Computed values

- In-Ga-Zn oxide (amorphous, 1:3:2 metal atomic ratio), O atom (bonded to 2 In and 2 Ga; 3.59 Å from the defect) at an O vacancy holding two H (charge +2; as one H on metal and a hydroxyl; the missing O was bonded to 1 In, 1 Ga and 2 Zn; nearest metals Ga at 1.7 Å, Zn at 2.1 Å, Zn at 2.3 Å, In at 2.8 Å and Ga at 3.5 Å): DFT-r2SCAN (remark: not checked against measurements; a learned potential made the glass; without the cell's charged background, about 0.2 eV higher per unit of positive charge; with the core hole its sign may differ) initial-state O 1s binding-energy shift (relative to its element's mean in the defect-free film) 0.42 eV, initial-state O 1s binding-energy shift (relative to the same atom without the defect) -0.05 eV
- low-density a-InGaZnO$_4$ (ρ = 5.24 g/cm³), O atom (bonded to 1 In, 1 Ga and 1 Zn; 3.47 Å from the defect) at interstitial H (charge +1; as a hydroxyl; nearest metals In at 2.6 Å, Zn at 2.7 Å, Zn at 2.7 Å, Zn at 2.7 Å and Ga at 3.3 Å): DFT-r2SCAN (remark: not checked against measurements; a learned potential made the glass; without the cell's charged background, about 0.2 eV higher per unit of positive charge; with the core hole its sign may differ) initial-state O 1s binding-energy shift (relative to its element's mean in the defect-free film) -0.19 eV, initial-state O 1s binding-energy shift (relative to the same atom without the defect) 0.05 eV
- In-Ga-Zn oxide (amorphous, 3:1:1 metal atomic ratio), O atom (bonded to 2 In and 1 Ga; 2.86 Å from the defect) at an O vacancy holding one H (charge +1; as H on metal; the missing O was bonded to 3 In and 1 Ga; nearest metals Ga at 1.7 Å, In at 2.3 Å, In at 2.6 Å, In at 2.7 Å and In at 3.3 Å): DFT-r2SCAN (remark: not checked against measurements; a learned potential made the glass; without the cell's charged background, about 0.2 eV higher per unit of positive charge; with the core hole its sign may differ) initial-state O 1s binding-energy shift (relative to its element's mean in the defect-free film) -0.20 eV, initial-state O 1s binding-energy shift (relative to the same atom without the defect) -0.12 eV
- In-Ga-Zn oxide (amorphous, 4:1:1 metal atomic ratio), O atom (bonded to 3 In and 1 Ga; 3.23 Å from the defect) at an O vacancy (charge 0; the missing O was bonded to 3 In and 1 Zn; nearest metals In at 1.9 Å, In at 2.0 Å, In at 2.4 Å, Zn at 2.7 Å and Ga at 3.6 Å): DFT-r2SCAN (remark: not checked against measurements; a learned potential made the glass; it may ionize in a larger cell; with the core hole its sign may differ) initial-state O 1s binding-energy shift (relative to its element's mean in the defect-free film) 0.28 eV, initial-state O 1s binding-energy shift (relative to the same atom without the defect) -0.02 eV
- In-Ga-Zn oxide (amorphous, 1:2:1 metal atomic ratio), O atom (bonded to 3 In and 1 Ga; 3.45 Å from the defect) at interstitial H (charge +1; as a hydroxyl; nearest metals Zn at 2.4 Å, Ga at 2.4 Å, In at 2.4 Å, Ga at 2.8 Å and In at 2.8 Å): DFT-r2SCAN (remark: not checked against measurements; a learned potential made the glass; without the cell's charged background, about 0.2 eV higher per unit of positive charge; with the core hole its sign may differ) initial-state O 1s binding-energy shift (relative to its element's mean in the defect-free film) 0.96 eV, initial-state O 1s binding-energy shift (relative to the same atom without the defect) 0.20 eV
- amorphous Ga2O3, O atom (bonded to 3 Ga; 3.98 Å from the defect) at an O vacancy holding two H (charge 0; as two H on metals; the missing O was bonded to 3 Ga; nearest metals Ga at 1.7 Å, Ga at 1.9 Å, Ga at 2.1 Å, Ga at 2.9 Å and Ga at 3.2 Å): DFT-r2SCAN (remark: not checked against measurements; a learned potential made the glass; with the core hole its sign may differ) initial-state O 1s binding-energy shift (relative to its element's mean in the defect-free film) -0.37 eV, initial-state O 1s binding-energy shift (relative to the same atom without the defect) 0.07 eV
- amorphous In-Ga-O with In:Ga = 1:5, O atom (bonded to 1 In and 3 Ga; 2.79 Å from the defect) at an O vacancy (charge 0; the missing O was bonded to 2 In and 2 Ga; nearest metals In at 2.0 Å, In at 2.0 Å, Ga at 2.1 Å, Ga at 2.5 Å and Ga at 3.1 Å): DFT-r2SCAN (remark: not checked against measurements; a learned potential made the glass; with the core hole its sign may differ) initial-state O 1s binding-energy shift (relative to its element's mean in the defect-free film) -0.36 eV, initial-state O 1s binding-energy shift (relative to the same atom without the defect) -0.01 eV
- amorphous In2O3, O atom (bonded to 4 In; 2.66 Å from the defect) at an O vacancy (charge +2; the missing O was bonded to 4 In; nearest metals In at 2.5 Å, In at 2.6 Å, In at 2.6 Å, In at 2.8 Å and In at 3.3 Å): DFT-r2SCAN (remark: not checked against measurements; a learned potential made the glass; without the cell's charged background, about 0.2 eV higher per unit of positive charge; with the core hole its sign may differ) initial-state O 1s binding-energy shift (relative to its element's mean in the defect-free film) 0.26 eV, initial-state O 1s binding-energy shift (relative to the same atom without the defect) 0.22 eV